Simulation summary

| formula | symmetry | case | functional | remark | result |
|---|---|---|---|---|---|
| rock-salt indium monoarsenide | - | at 1 GPa | r²SCAN | - | average DOS within approximately ±0.2 eV of the Fermi level 0.534 states/eV per atom; average electron speed at the Fermi level 8.041 10⁵ m/s |
| Br₃Cl₂GeITl₂ | Cm | - | GGA-PBEsol | - | D_calc 5.764 g cm⁻³; mean nearest-neighbour distance 2.638 Å; a 9.783 Å; cell parameter along the b axis 10.68 Å; unit-cell parameter c 7.009 Å; conventional-cell β 133.7 degrees |
| CuGeOS | P4/nmm | - | rev-vdW-DF2 | - | volume per atom 18 Å3/atom |
| BaAgCuPb2 | P4/nmm | - | PET-MAD-S 1.6 (machine-learned potential) | - | single-crystal elastic constant C44 23.58 GPa; Poisson's ratio (Voigt–Reuss–Hill average) 0.322; polycrystalline P-wave velocity 2.905 km/s; shear sound speed (polycrystalline) 1.488 km/s; elastic Debye temperature θD 166.0 K |
| F₂O₃Pb₂Ti | P4/nmm | - | HSE | - | theoretical smallest direct gap 4.580 eV |
| magnesium tin oxide (MgSn₂O₃) | P4mm | - | M06-SX | - | theoretical VBM–CBM gap 1.8 eV |
| Ir₂CoAl₂ intermetallic | I4/mmm | - | r²SCAN | - | volume per atom 14 Å3/atom |
| C₁₂H₁₄Cl₄N₄O₂Pt | P1̄ | at 3 GPa | DFT-LDA | doubtful | reciprocal of the direction-averaged inverse hole effective mass 3.958 mₑ |